crystal & symmetry & system & method & result \\
\hline
Ba2HfZrS3O3 & Cmmm & - & PBE & D_calc 5.603 g/cm3; mean nearest-neighbor separation 2.450 Å; average distance from O to its 2 nearest neighbors 2.179 Å; average distance from S to its 2 nearest neighbors 2.512 Å \\
W3Ge2Si4 (001) surface & C2/m & 13.7 Å thick & LDA & vacuum work function 4.60 eV \\